compound & symmetry & case & functional & result \\
\hline
CaAg4P2 & Cmmm & at 5 GPa & SOGGA & DOS within ~0.2 eV of E$_F$ 0.236 states/eV per atom \\
ZrNiZnAl & P-3m1 & on the lattice of ZrNiAuAl & DFT (PBEsol) & DOS within ~0.2 eV of E$_F$ 0.549 states/eV per atom \\
Ti3Au2NiGaAl2 & Amm2 & on the lattice of Ti3Rh2NiGaAl2 & HSE12s & DOS within ~0.2 eV of E$_F$ 0.428 states/eV per atom \\
YCo$_2$Sn & Fm$\bar{3}$m & - & PBEsol+SOC & DOS within ~0.2 eV of E$_F$ 0.483 states/eV per atom; largest on-site spin moment 0.641 Bohr magnetons; largest orbital moment magnitude on any atom 0.034 Bohr magnetons \\
ordered Ba$_2$Sb$_{0.5}$As$_{0.5}$ & P4/mmm & - & HSE12 & DOS within ~0.2 eV of E$_F$ 0.410 states/eV per atom; Voigt–Reuss–Hill shear modulus 12.39 GPa; VRH-averaged elastic modulus E 32.30 GPa; C11 43.17 GPa; C12 24.82 GPa; C13 14.36 GPa \\
Au$_2$HgGeS$_2$Te$_2$ & Fmm2 & - & r2SCAN-L & DOS within ~0.2 eV of E$_F$ 0.068 states/eV per atom \\
InBSb2 & P-4m2 & +1.6% uniaxial strain along [001], other dimensions held & WC & DOS within ~0.2 eV of E$_F$ 0.155 states/eV per atom; mean carrier speed at the Fermi energy 4.584 10⁵ m/s \\
Ta$_5$Pd$_2$ & I4/mmm & under biaxial strain of +2.4% in the (001) plane & DFT (PBEsol) & DOS within ~0.2 eV of E$_F$ 0.889 states/eV per atom; E$_{strained}$ − E$_{unstrained}$ 16.30 meV per atom; average of the two in-plane principal stresses (tension taken as positive) 5.877 GPa \\
PtGe$_2$ & Pnnm & under biaxial strain of +1% in the (001) plane & HISS & DOS within ~0.2 eV of E$_F$ 0.267 states/eV per atom; E$_{strained}$ − E$_{unstrained}$ 3.683 meV per atom; average of the two in-plane principal stresses (tension taken as positive) 3.331 GPa \\
MgLaAg$_2$ & R$\bar{3}$m & - & DFT (PBEsol) & DOS within ~0.2 eV of E$_F$ 0.775 states/eV per atom; mean carrier speed at the Fermi energy 4.559 10⁵ m/s \\
HfRu$_2$B$_2$ & I4/mmm & under 12 GPa & WC & DOS within ~0.2 eV of E$_F$ 0.582 states/eV per atom \\
NiCoSe$_2$ & R$\bar{3}$m & - & MS-PBEl & DOS within ~0.2 eV of E$_F$ 0.627 states/eV per atom; mean carrier speed at the Fermi energy 2.209 10⁵ m/s; spin polarization near the Fermi level -68.79 %; largest on-site spin moment 0.822 Bohr magnetons \\
CdSn & Pm-3m & - & HSE03 & DOS within ~0.2 eV of E$_F$ 0.433 states/eV per atom; mean carrier speed at the Fermi energy 13.72 10⁵ m/s \\
MgTaAu2 & P4/mmm & - & HSE06 hybrid DFT & DOS within ~0.2 eV of E$_F$ 0.467 states/eV per atom; mean carrier speed at the Fermi energy 7.680 10⁵ m/s \\
beta-WB & Cmcm & -0.5% [001] uniaxial strain & r2SCAN+SOC & DOS within ~0.2 eV of E$_F$ 0.382 states/eV per atom; mean carrier speed at the Fermi energy 6.694 10⁵ m/s; E$_{strained}$ − E$_{unstrained}$ 0.333 meV per atom; stress along the uniaxial loading direction (positive for tension) -2.038 GPa \\
Pt$_2$Ag$_5$ & C2/m & - & AM05 & DOS within ~0.2 eV of E$_F$ 0.339 states/eV per atom \\